r2SCAN+rVV10//rev-vdW-DF2 predicts that the reaction H2* + Cl* → HCl* + H* on Si-terminated CoSi2(111) precovered with 9.9 Cl per nm² (slab cell with a surface area of 1.12 nm²) (remark: the same calculation in rev-vdW-DF2 missed its lab check on clean surfaces' barriers; the layer has a lower arrangement that the search missed; the barrier may be too high, as the path starts above the reactants' lowest state; may include a further rebuilding of the surface; it binds differently on the clean surface) has an energy of the transition state less that on the clean surface, both relative to the gas of 1.73 eV. r2SCAN+rVV10 gives the reaction O-SiH2(NEt2)* + NH2 → O-SiH2(NEtCHMe)* + NH3 (hydrogen abstraction by a radical; following O-H* + SiH2(NEt2)2 → O-SiH2(NEt2)* + HNEt2; the grafted Si is bonded to one O of the surface) on α-cristobalite SiO2(101) surface with 4.9 single silanol groups/nm² (A_cell = 1.63 nm²) (remark: not checked against measurements) an adsorption energy before reaction (negative if bound) of -0.40 eV. harmonic transition-state theory on r2SCAN+rVV10//rev-vdW-DF2 gives the reaction H2* → 2 H* on Al-terminated γ-TiAl(110) precovered with 4.4 N(CH3)2 per nm² (slab cell with a surface area of 1.37 nm²) (remark: the same calculation in rev-vdW-DF2 missed its lab check on clean surfaces' barriers; the saddle is mainly another motion than the bond's breaking; the slab's lower magnetic state isn't used) a log10 of the forward rate constant in s⁻¹ (200 °C) of 4.4, a log10 of the forward rate constant in s⁻¹ (300 °C) of 5.4, a log10 of the forward rate constant in s⁻¹ (400 °C) of 6.2, a log10 of the backward rate constant in s⁻¹ (300 °C, per site at unit coverages) of -6.5 and a log10 of the reaction probability per collision from the gas (300 °C, if the layer doesn't block it) of -6.0. ωB97M-V/C-PCM//B3LYP-D4 predicts that aqueous-phase Ge–O bond cleavage by H2O in the Ge(OH)3-OSiH3 model cluster for the oxide of SiGe (associative reaction in pure water with 6 more waters included explicitly) (remark: this method missed its lab check) has a Gibbs energy barrier at 25 °C (largest rise from the reactants or any minimum reached first) of 43.4 kJ/mol and a log10 of the Eyring rate per bond in s⁻¹ (25 °C, in pure water) of 5.2. LAK on r2SCAN geometries gives an O atom (bonded to 3 Ga at 1.86 to 1.94 Å) in amorphous Ga-Zn-O with Ga:Zn = 2:1 (quenched, defect-free, sample ID 3) (remark: such values missed their lab check; a learned potential made the glass) a quadrupole coupling C_Q of ¹⁷O of 6.07 MHz. RPBE//rev-vdW-DF2 gives HCHO* dissociation to CH2* + O* on CH2CHCH2/Ir(111) with 2.9 CH2CHCH2 species/nm² (slab cell with a surface area of 1.03 nm²) an activation barrier from the adsorbed reactant of 1.08 eV, a reverse activation barrier from the separately adsorbed products of 1.30 eV and an energy of the transition state less that on the clean surface, both relative to the gas of 0.45 eV. LAK on r2SCAN geometries gives an O atom (bonded to 2 Ga and 1 Zn at 1.84 to 2.03 Å) in amorphous Ga-Zn oxide (Ga:Zn = 1:1) (defect-free, quenched sample 5) (remark: such values missed their lab check; a learned potential made the glass) a quadrupole coupling C_Q of ¹⁷O of 4.05 MHz. r2SCAN on HSE06 geometries gives the Ti-Si pair (TiZr–SiZr) in monoclinic zirconia (charge +1, spin 1/2, about C1 symmetry, nucleus: Ti with 6 O at 1.81 to 2.29 Å, part of the defect, 4.85 Å from the atom with the most spin) (remark: a lower, rearranged state exists) a net spin on the atom (in its Voronoi cell) of 0.000 electrons. ωB97M-V/SMD//B3LYP-D4 gives the aqueous Si(OSiH3)(OH)2-OSiH3 + H3PO4 + H3O⁺ reaction (Si–O cleavage, SiO2 cluster model) (reactants plus 3 explicit H2O, preformed etchant complex conc. 1 M, associative mechanism) (remark: this method missed its lab check) an electronic energy of the first transition state relative to the separated reactants (Si-O forms) of -19.5 kJ/mol, an electronic energy of the first intermediate relative to the separated reactants (adduct) of -26.2 kJ/mol, an electronic energy of the second transition state relative to the separated reactants (H transfer) of -15.2 kJ/mol, an electronic energy of the second intermediate relative to the separated reactants (adduct) of -18.7 kJ/mol and an electronic energy of the third transition state relative to the separated reactants (Si-O breaks) of -11.4 kJ/mol. r2SCAN+rVV10 predicts that the reaction As-Se + HCl → As-Cl + H-Se of one molecule with one As-Se bond in As2Se3 with an amorphous structure (at one 2.43 Å bond picked for a low transition state and for a low product, with the attacked As bonded to 3 Se, and the leaving Se to 2 As at an angle of 88° to the bond, with the molecule beside it, before it reacts) (remark: a learned potential made the glass) has a Bader charge of the attacked As of 0.56 e, a Bader charge of the leaving Se of -0.39 e, a Bader charge of the molecule's Cl of -0.38 e and a Bader charge of the transferred H of 0.32 e. HSE06 hybrid DFT gives an interface-adjacent O vacancy for o-Hf0.5Zr0.5O2(100) on a-Al2O3 (distance to interface 2 = 3.9 Å, in a-Al2O3, Al coordination number 3) (remark: one site in one model; shallow levels aren't counted; a nearby site is lower; a lower state of another sort isn't counted; includes a wider rearrangement of the stack; a lower structure may be missing) a stable charge with the Fermi level at the VBM of orthorhombic Hf0.5Zr0.5O2 of 2 e and a stable charge with the Fermi level at the CBM of orthorhombic Hf0.5Zr0.5O2 of 0.00 e. PBEsol ΔSCF on r2SCAN+rVV10 geometries gives a C atom (in C5H7O2; bonded to H and 2 C) of reacted acetylacetone (enol) (split into C5H7O2 (on Ga) and H (on O)) on hydroxyl-terminated beta-Ga2O3 (010) surface carrying 5.8 OH/nm² at terminal sites and 5.8 OH/nm² at bridging sites (adsorption density 0.73 nm⁻²) (remark: not checked against measurements; other products may be lower) a core-level C 1s binding-energy shift (relative to C bonded to H and 2 C in gaseous Hacac) of -0.76 eV. transition-state theory on r2SCAN+rVV10 predicts that the reaction Ti-O + H2S → Ti-SH + H-O of one molecule with one Ti-O bond in TiO2 with an amorphous structure (one bond chosen for a low-lying TS, d(Ti–O) = 1.88 Å, ∠Ti–O–Ti = 94° and 131° from this bond, 6 O on the attacked Ti, 3 Ti on the leaving O) (remark: not checked against measurements; a learned potential made the glass; other bonds change too; the attacked bond doesn't fully break; a higher saddle may lie on the way; no tunnelling or back reaction) has a log10 of the prefactor in s⁻¹ (including the zero-point term, 25 °C) of 14.4, a log10 of the prefactor in s⁻¹ (including the zero-point term, 400 °C) of 13.6 and a log10 of the prefactor in s⁻¹ (including the zero-point term, 900 °C) of 13.4. RPBE//rev-vdW-DF2 gives Hf/N-terminated HfN(100) with adsorbed H2O (remark: the same calculation in rev-vdW-DF2 missed its lab check) an adsorption energy (negative if bound) of -0.36 eV. harmonic transition-state theory on r2SCAN+rVV10//rev-vdW-DF2 predicts that the surface reaction SiH2Cl2* → SiHCl2* + H* over NiSi(111) (Ni/Si termination) at a Me-amd coverage of 1.9 per nm² (1.54 nm² cell, Me-amd: N,N'-dimethylacetamidinate) (remark: the same calculation in rev-vdW-DF2 missed its lab check on clean surfaces' barriers; the barrier may be too high, as the path starts above the reactants' lowest state; the layer rearranges into a higher form than its reference, and a lower one may exist; the search may have missed a lower arrangement of the layer; the saddle is mainly another motion than the bond's breaking) has a log10 of the reaction probability per collision from the gas (300 °C, if the layer doesn't block it) of -3.4. r2SCAN meta-GGA gives the pair of an off-centre F in a vacant Ru site and a substitutional S on the Ru site in hexagonal Ru (ruthenium) [P63/mmc] (supercell of 96 sites, pair distance 4.09 Å, ideal sites 4.27 Å apart, no shared host neighbours, F with 3 neighbouring Ru) (remark: this method missed its lab check on indium's pairs in Cu and Ag; may include binding to the vacancy beside F; the interaction reaches far, so further shells and periodic images may matter) a binding energy (positive if they attract) of 0.086 eV. r2SCAN meta-GGA predicts that cubic InAs (indium arsenide) [F-43m] (sheared along [100] on (001), cell otherwise free to relax) has a strain energy (at 21% shear strain) of 147.2 meV/atom, a strain energy (at 24.5% shear strain) of 198.3 meV/atom, a strain energy (at 28% shear strain) of 255.8 meV/atom, a strain energy (at 29.8% shear strain) of 286.7 meV/atom and a strain energy (at 30.6% shear strain) of 313.5 meV/atom. r2SCAN on HSE06 geometries gives the La-C pair (LaAl–CO) in α-alumina (charge +1, spin 1/2, about C1 symmetry, nucleus: C with 1 O at 1.45 Å, 3 Al at 1.94 to 2.26 Å and 1 La at 2.38 Å, part of the defect and with the most spin) (remark: this charge is never the stable one) a net spin on the atom (in its Voronoi cell) of 0.593 electrons. LAK on r2SCAN geometries predicts that an O atom (bonded to 1 In and 2 Ga; 2.87 Å from the defect) at an O vacancy (charge +2; the missing O was bonded to 1 In and 2 Ga; nearest metals Ga at 2.1 Å, In at 2.3 Å, Ga at 3.1 Å, Ga at 3.5 Å and In at 3.6 Å) in amorphous In-Ga-O with In:Ga = 1:5 (remark: such values missed their lab check; a learned potential made the glass) has a quadrupole coupling C_Q of ¹⁷O of 4.60 MHz. DD-r2SCAN gives the vacancy-Y pair (VO–YZr) in HfZrO4 (HZO) [Pc] (on the O sublattice with 1 Hf and 2 Zr neighbours, average bond length 2.11 Å, total magnetization 0 μB for q = -1 and 1 μB for q = -2, in a metastable structure at q = -1) (remark: one charge is never the lowest (negative U); the pair isn't bound at some charges; such barriers missed their lab check, and real ones can be far lower) a classical capture barrier from the configuration-coordinate curves (electron capture at charge -1) of 0.01 eV and a Marcus capture barrier (electron capture at charge -1) of 0.02 eV. r2SCAN+rVV10 predicts that AlN(0001), with OH on three in four of the top Al atoms and H2O on the rest, after adsorbing 6.0 HCl per nm² (1.00 nm² cell) (remark: a rebuilt layer, which a real surface needn't reach; the polar slab has an unscreened field; the starting surface has a lower form) has a highest occupied level of the slab's upper half (relative to vacuum) of -7.13 eV and a lowest unoccupied level of the slab's upper half (relative to vacuum) of -2.80 eV. r2SCAN ΔSCF on HSE06 geometries gives a Zn atom (bonded to 3 O at 1.90 to 2.11 Å and 1 N at 1.96 Å; bonded to the added N; 1.3 Å into the amorphous InGaZnO4 from the interface) at an O vacancy with added N (charge +1; 2.2 Å into the amorphous InGaZnO4 from the interface) in a stack of amorphous SiO2 on an amorphous InGaZnO4 substrate (structural model 2) (remark: atoms' shifts narrowly missed their lab check; one small model of the interface; includes a wider rearrangement of the stack; atoms move off their sites) a core-level Zn 2p binding-energy shift (relative to the same atom without the defect) of 0.15 eV. r2SCAN meta-GGA gives the vacancy-P pair (VGe–PGe) in α-quartz germanium dioxide (charge state -1) (remark: such values missed their lab check) an initial-state O 1s binding-energy shift from the perfect crystal (one atom 1.3 Å from the defect's centre) of 0.67 eV, an initial-state O 1s binding-energy shift from the perfect crystal (one atom 1.6 Å from the defect's centre) of -2.56 eV, an initial-state O 1s binding-energy shift from the perfect crystal (one atom 2.3 Å from the defect's centre) of 0.89 eV, an initial-state O 1s binding-energy shift from the perfect crystal (one atom 2.7 Å from the defect's centre) of -1.71 eV, an initial-state Ge 2p binding-energy shift from the perfect crystal (one atom 2.9 Å from the defect's centre) of -0.36 eV and an initial-state O 1s binding-energy shift from the perfect crystal (one atom 3.1 Å from the defect's centre) of -0.61 eV. rev-vdW-DF2 on r2SCAN+rVV10 geometries predicts that the reaction Ge-S + NH3 → Ge-NH2 + H-S of one molecule with one Ge-S bond in GeS2 with an amorphous structure (for one 2.15 Å Ge–S bond chosen for its low-energy transition state, attacked Ge coordinated by 3 S, leaving S by 2 Ge, Ge–S–Ge angle 105°) (remark: the same calculation in r2SCAN+rVV10 missed its lab check on reaction energies; a learned potential made the glass; other bonds change too; includes a settling of the glass itself) has a reaction energy (from the free gas and the empty glass, negative if favourable) of -0.74 eV.